Ti3Ni, (001) slab, ca. 8 Å thick, outermost nickel exchanged for platinum; r²SCAN (remark: doubtful); E_vac − EF: 4.13 eV